Computed values

ωB97X-D3(BJ) gives the gas-phase oxidative addition Mo(EtCp)2 + H2O → MoH(EtCp)2(OH) a Hirshfeld partial charge on Mo in the reaction product of 0.48 e.